Computed values

| crystal | space group | system | functional | remark | result | measured |
|---|---|---|---|---|---|---|
| cubic BaMnAl3 | #221 | - | LDA | - | DOS near E_F (about ±0.4 eV) 0.454 states/eV per atom | - |
| cubic Ti4P3 | #220 | neutral vacancy on the P sublattice, 28-atom cell | r2SCAN | - | DOS near E_F (about ±0.4 eV) 0.596 states/eV per atom | - |
| tetragonal RuCo3Ni3 | #107 | - | PBEsol | - | DOS near E_F (about ±0.4 eV) 1.269 states/eV per atom; spin polarization P close to the Fermi level -40.46 %; highest spin magnetic moment among all atomic sites 1.738 μB | - |
| cubic Ru9Zn7Sb8 | #225 | Mg at the Zn position (8-fold site), 1 in 7 | OFR2 | - | DOS near E_F (about ±0.4 eV) 0.743 states/eV per atom | - |
| orthorhombic LaIr2Al3 | #63 | neutral Ir on the Al site (9-fold site), 24-atom cell | r2SCAN | - | DOS near E_F (about ±0.4 eV) 0.493 states/eV per atom | - |
| tetragonal Ba2CuO2F2 | #139 | neutral vacancy on the Cu sublattice, 35-atom cell | HSE03 | - | DOS near E_F (about ±0.4 eV) 0.101 states/eV per atom | - |
| tetragonal Y2Sc3 | #139 | Hf at the Sc position (next to 8 Sc and 4 Y), 1 in 15 | r2SCAN | doubtful: it relaxed to a cell whose proportions differ from the given one's by over 8% | DOS near E_F (about ±0.4 eV) 1.753 states/eV per atom | - |
| cubic Ba2WAlO6 | #225 | Zn at the Al position, 1 in 4 | HSE06 | doubtful: the run may have ended in a false, metastable or unconverged electronic or spin state | DOS near E_F (about ±0.4 eV) 0.209 states/eV per atom | - |
| Mn3Co5Ni2 | P4/mmm | - | HSE03 | not the ground state | DOS near E_F (about ±0.4 eV) 0.376 states/eV per atom; spin polarization P close to the Fermi level -44.88 %; highest spin magnetic moment among all atomic sites 3.816 μB | - |
| trigonal Sc3PtZn3Si2 | #157 | neutral vacancy on the Sc sublattice, 27-atom cell | LDA | - | DOS near E_F (about ±0.4 eV) 0.457 states/eV per atom | - |
| orthorhombic W5Ta2Mo2 | #71 | - | r2SCAN | - | DOS near E_F (about ±0.4 eV) 0.364 states/eV per atom; mixing enthalpy with respect to I4/mmm W5Mo4 and I4/mmm W5Ta4 -78.58 meV atom⁻¹ | - |
| orthorhombic Hf2Cu3Ga | #69 | neutral vacancy on the Hf sublattice (next to 10 Cu, 2 Ga and 2 Hf), 36-atom cell | PBEsol | - | DOS near E_F (about ±0.4 eV) 0.618 states/eV per atom | - |
| Ba2Au3Si | Pmm2 | neutral O interstitial, 24-atom cell | HSE06 | - | DOS near E_F (about ±0.4 eV) 0.326 states/eV per atom | - |
| Heusler MnCo2Ge | - | - | PBEsol | - | DOS near E_F (about ±0.4 eV) 0.404 states/eV per atom; spin polarization P close to the Fermi level 60.35 %; highest spin magnetic moment among all atomic sites 2.996 μB | ordered moment = 3.6 μB (L21, for Mn) |
| Ti3Bi | C2 | neutral Ti interstitial, 32-atom cell | HSE06 | - | DOS near E_F (about ±0.4 eV) 0.665 states/eV per atom | - |
| monoclinic SnHfNb2S8 | #10 | - | v2-sregTM | - | DOS near E_F (about ±0.4 eV) 0.435 states/eV per atom | - |
| A15 Nb3Rh | - | Hf at the Nb position, 1 in 24 | HSE06 | - | DOS near E_F (about ±0.4 eV) 0.529 states/eV per atom | - |
| cubic Nb3Ni | #223 | - | SOGGA | - | DOS near E_F (about ±0.4 eV) 1.116 states/eV per atom | - |
| monoclinic Sr6AgIn | #12 | neutral H at an interstitial site, 32-atom cell | PBEsol | - | DOS near E_F (about ±0.4 eV) 0.937 states/eV per atom | - |
| RuO2 | P42/mnm | - | GAM | - | DOS near E_F (about ±0.4 eV) 0.705 states/eV per atom | - |
| Nb5MoC3N3 | P3m1 | neutral C-on-N antisite (site 1 of 3), 48-atom cell | r2SCAN | - | DOS near E_F (about ±0.4 eV) 0.376 states/eV per atom | - |
| Ti4AuZn | P4/mmm | Nb substituting for Ti (next to 8 Ti and 4 Zn), 1 in 16 | r2SCAN | - | DOS near E_F (about ±0.4 eV) 0.722 states/eV per atom | - |
| monoclinic Ge5Se5S | #8 | - | r2SCAN | - | DOS near E_F (about ±0.4 eV) 0.359 states/eV per atom | - |
| tetragonal Sr2Cu6As5 | #139 | neutral native Sr interstitial, 26-atom cell | HSEsol | - | DOS near E_F (about ±0.4 eV) 0.117 states/eV per atom | - |
| trigonal VSiC2 | #156 | P at the Si position (site 2 of 3), 1 in 12 | r2SCAN | - | DOS near E_F (about ±0.4 eV) 0.351 states/eV per atom | - |
| monoclinic TaSn2S4Se2 | #12 | neutral native Se interstitial, 27-atom cell | OFR2 | - | DOS near E_F (about ±0.4 eV) 0.262 states/eV per atom | - |
| MoIr6Rh | P-6m2 | neutral Ir vacancy (site 2 of 2), 24-atom cell | r2SCAN | - | DOS near E_F (about ±0.4 eV) 0.935 states/eV per atom | - |
| tetragonal CaCu8As4 | #87 | neutral As on the Cu site (9-fold site), 26-atom cell | vdW-DF2 | - | DOS near E_F (about ±0.4 eV) 0.276 states/eV per atom | - |
| trigonal Mo3VSe4Te4 | #156 | - | rVV10 | doubtful: the moment doesn't fit the electron count, so bands are partly filled on this k-mesh | DOS near E_F (about ±0.4 eV) 0.220 states/eV per atom; spin polarization P close to the Fermi level -17.03 %; highest spin magnetic moment among all atomic sites 0.876 μB | - |
| rhombohedral LaY4Se5 | #166 | - | HISS | - | DOS near E_F (about ±0.4 eV) 0.421 states/eV per atom | - |
| Nb3Ir | Pm-3n | Cd substituting for Nb, 1 in 24 | rev-vdW-DF2 | - | DOS near E_F (about ±0.4 eV) 0.752 states/eV per atom | - |
| CaPtSiGe2 | I4mm | Sc substituting for Ca, 1 in 5 | HISS | - | DOS near E_F (about ±0.4 eV) 0.243 states/eV per atom | - |